We ran r2SCAN meta-GGA on BaCoSe₂O₈ (C2/m, monoclinic) and found that its calculated density is 4.465 g cm⁻³, its ⟨dNN⟩ is 1.774 Å, its a is 8.271 Å, its cell length b is 5.529 Å, its c is 7.892 Å and its mean separation ⟨d⟩ between selenium and its 4 closest neighbors is 1.659 Å. When the (100) surface plane of Mn₃Fe₄ (C2/m, monoclinic) (8.0 Å thick) is calculated with DFT (PBEsol), the magnetic moment is 1.88 μB/atom.